Formula, Space group, Theory, Remark, Result
intermetallic NiCu2Au, "I-4m2, #119", r2SCAN, -, formation energy 0.0 eV per atom
C11H10CrO3, P21/m, r²SCAN+rVV10, -, volume 10 Å³ per atom
sodium silver molybdenum oxide (NaAgMoO4), "Pnma, #62", r2SCAN, -, distance to the next valence band 0.00 eV
Na2CuInF7, Pnma, r²SCAN+U, -, mean Bader basin volume (Na) 8.4 Å³; mean Bader basin volume (Cu) 9.1 Å³; mean Bader basin volume (In) 11.0 Å³; mean Bader basin volume (F) 14.9 Å³
GeAsTe2, "Pmmm, #47", r²SCAN+rVV10, "metallic, and in good metals electrons carry most of the heat", bulk over shear modulus 2.31; longitudinal sound speed 3.84 km/s; transverse sound speed 2.01 km/s; mean sound speed 2.25 km/s; Debye temperature 227 K; minimum lattice thermal conductivity 0.50 W/(m K)
KGd(SO4)2, "P-1, #2", r2SCAN, -, mean spins with what they induce (Gd) 7 μB
barium nickel arsenide (BaNiAs2), "Cmcm, #63", r2SCAN, -, mean Bader charge (Ba) 1.27 e; mean Bader charge (Ni) 0.00 e; mean Bader charge (As) -0.64 e
potassium selenide (KSe3), "C2, #5", r²SCAN+rVV10 shifted to the HSE06 gap, -, refractive index at long wavelengths 2.74; electronic permittivity 7.50; refractive index at 589 nm 3.44; birefringence at long wavelengths 0.884; birefringence at 589 nm 2.031; onset of direct absorption at 1 per μm 1.22 eV
calcium cobalt oxide (CaCo12O19), "P63/mmc, #194", r²SCAN+U, -, "electrons per atom (filled shells, Co 3d) 7.1; band centre from the valence band top (filled shells, Co 3d) -2.65 eV; electrons per atom (filled shells, O 2p) 5.0; band centre from the valence band top (filled shells, O 2p) -3.73 eV"
La4MgZn2, R-3m, r2SCAN, -, unscreened plasma energy of free electrons 2.58 eV; least unscreened plasma energy over polarisations 2.39 eV; lowest plasmon 11.14 eV; plasmonic quality −ε1/ε2 at 633 nm 0.16; sunlight absorbed by an opaque piece 39 %; daylight through a 10 nm film 23 %
intermetallic YPt2In, "P21/m, #11", r2SCAN, -, absorption of a small sphere in water (400 to 700 nm) 18 μm²/μm³; absorption of a small sphere in water (700 to 1350 nm) 4.5 μm²/μm³
CrCmOS2, C2/m, r2SCAN, -, mean electron effective mass 2.00 electron masses
strontium chromium niobium oxide (Sr4CrNb3O12), "Im-3m, #229", r²SCAN+U, -, nearest neighbours (Cr–O) 2.00 Å; nearest neighbours (Nb–O) 2.00 Å; nearest neighbours (Sr–O) 2.83 Å
Y8Si5As, "I-4, #82", r2SCAN, -, states at the Fermi level 0.76 per eV per atom
UO2(IO3)2 (uranyl iodate), "P21/c, #14", r2SCAN, -, mean electron effective mass 18.00 electron masses
Ir2Se3 (iridium(III) selenide), "R-3c, #167", HSE06, -, computed least direct gap 1.52 eV; computed band gap with spin-orbit coupling 1.07 eV; computed least direct gap with spin-orbit coupling 1.32 eV
C13H18N4O3S, P-1, r²SCAN+rVV10, -, nearest neighbours (H–N) 1.02 Å; nearest neighbours (C–H) 1.08 Å; nearest neighbours (C–O) 1.22 Å; nearest neighbours (C–N) 1.33 Å; nearest neighbours (C–C) 1.38 Å; nearest neighbours (C–S) 1.69 Å
Sc2Cu2Ag, P4/mbm, r2SCAN, -, interband ε2 (0.5 eV) 113; interband ε2 (0.75 eV) 44; interband ε2 (1 eV) 26; interband ε2 (1.25 eV) 24; interband ε2 (1.5 eV) 19; interband ε2 (2 eV) 8.5
CsK2BSe3, "Pmmn, #59", r²SCAN+rVV10, -, field gradient Vzz (Cs) -8.55 ×10²¹ V/m²; field gradient's asymmetry (Cs) 0.08; quadrupole coupling size (Cs) 0.709 MHz; highest NQR line (Cs) 0.152 MHz; field gradient Vzz (K) 1.89 ×10²¹ V/m²; field gradient's asymmetry (K) 0.23
Fe2(HPO3)F2, "Pnma, #62", r²SCAN+U, -, shear modulus 36.1 GPa; Young's modulus 93.7 GPa; Poisson ratio 0.30; density 3.76 g/cm³; hydrostatic bulk modulus 74.5 GPa; universal anisotropy index 0.42
intermetallic Zr3Sn, "Cmcm, #63", r2SCAN, -, interband ε2 (3 eV) 14; interband ε2 (5 eV) 9.2
ordered In0.5Ga0.5Sn2, "Immm, #71", r2SCAN, -, unscreened plasma energy of free electrons 8.62 eV; least unscreened plasma energy over polarisations 8.48 eV; lowest plasmon 13.03 eV; plasmonic quality −ε1/ε2 at 633 nm 1.5; sunlight absorbed by an opaque piece 14 %; daylight through a 10 nm film 11 %
Bi2MgMnS4Br2, "C2/m, #12", r2SCAN, -, formation energy -1.0 eV per atom
Li4Fe3Sn2V3O16, P1, r²SCAN+U, -, energy above hull 42 meV/atom; density 4.77 g/cm³; formation energy with spin-orbit coupling -2.135 eV/atom
calcium cadmium germanide (CaCdGe), "P-62m, #189", r2SCAN, -, shear modulus 41.5 GPa; Young's modulus 99.9 GPa; Poisson ratio 0.20; density 5.43 g/cm³; hydrostatic bulk modulus 55.9 GPa; universal anisotropy index 0.01
C6H8CaN2O8S2, "P-1, #2", r²SCAN+rVV10, -, electron mass (at 18° from the normal to the bc plane) 3.0 m_e; electron mass (at 26° from [1−10]) 6.6 m_e; electron mass (at 18° from [01−1]) 15 m_e
intermetallic Hf4Fe3Ni, "Pmmm, #47", r2SCAN, -, mean Bader charge (Hf) 1.31 e; mean Bader charge (Fe) -1.29 e; mean Bader charge (Ni) -1.35 e
Ag2TeO4 (silver tellurate), "Fddd, #70", HSE06, -, computed band gap 1.1 eV
Ir2Ga5, C2/c, r2SCAN, -, elastic constant (C11) 222 GPa; elastic constant (C12) 65.8 GPa; elastic constant (C13) 91.2 GPa; elastic constant (C22) 210 GPa; elastic constant (C23) 88.4 GPa; elastic constant (C33) 222 GPa
SrPt3Cu2, P6/mmm, r2SCAN, -, interband ε2 (0.5 eV) 26; interband ε2 (0.75 eV) 21; interband ε2 (1 eV) 23; interband ε2 (1.25 eV) 44; interband ε2 (1.5 eV) 37; interband ε2 (2 eV) 25
zirconium palladium phosphide (ZrPdP), "P-62m, #189", r2SCAN, -, interband ε2 (3 eV) 14; interband ε2 (5 eV) 9.7
CrBr2 (chromium(II) bromide), "C2/m, #12", r²SCAN+U+rVV10, -, elastic constant (C46) 3.4 GPa